Calculated properties

r2SCAN meta-GGA predicts that Mo2RhIr (Pmm2) has a formation energy from the elements of -0.27 eV per atom.